{"compound": "CaNi2GeSi", "space_group": "I4mm, No. 107", "method": "r2SCAN meta-GGA", "density [g/cm³]": 5.46, "energy above competing phases [meV/atom]": 14, "cohesive energy [eV/atom]": 4.59, "states at Fermi level [per eV per atom]": 0.56}
{"compound": "HgPt2I6", "space_group": "P2_1/c, No. 14", "method": "r2SCAN+rVV10", "volume [Å³ per atom]": 36.9}
{"compound": "YTa3Ru2", "space_group": "P4/mmm, No. 123", "method": "r2SCAN meta-GGA", "magnetic moment [μB per atom]": 0.00}
{"compound": "Tl2HgO2", "space_group": "C2/m, No. 12", "method": "r2SCAN+rVV10", "formation energy [eV per atom]": -0.61}
{"compound": "MnTcO3", "space_group": "Pnma", "method": "HSE06 hybrid DFT", "magnetic moment [μB per atom]": 0.00}
{"compound": "SrSeO3", "space_group": "P2_1/m, No. 11", "method": "HSE06 hybrid DFT", "calculated least direct gap [eV]": 5.15}
{"compound": "LiThNSe", "space_group": "P4/nmm, No. 129", "method": "r2SCANh", "calculated band gap [eV]": 3.29}
{"compound": "CrSBr", "space_group": "Pmmn, No. 59", "method": "r2SCAN+rVV10", "lead of parallel spins with both orders on one structure [meV per magnetic atom]": 0.2, "change of the lead of parallel spins for each 1% more volume [meV per magnetic atom]": -0.01, "excess volume of parallel spins over the opposed order [%]": -0.02, "size of the moments with parallel spins over that in the opposed order": 1.00, "size of the change in the lead of parallel spins for 1% more volume [meV per magnetic atom]": 0.01, "size of the change of volume that would bring the two orders level [%]": 13.3}
{"compound": "CsRbPtAs2", "space_group": "Cmcm, No. 63", "method": "HSE06 hybrid DFT", "calculated band gap [eV]": 1.39}
{"compound": "Cs2AgNbSe4", "space_group": "Fddd, No. 70", "method": "r2SCAN+rVV10", "formation energy [eV per atom]": -0.95}
{"compound": "TaVMo2C4", "space_group": "P-3m1, No. 164", "method": "r2SCAN meta-GGA", "largest atomic moment [μB]": 0.79, "magnetisation [T]": 0.14, "size of the spin polarisation at Fermi level [%]": 24, "lead of parallel spins over the best other order [meV per magnetic atom]": 3}
{"compound": "NaBH4", "space_group": "P6_3mc, No. 186", "method": "r2SCAN meta-GGA", "magnetic moment [μB per atom]": 0.00}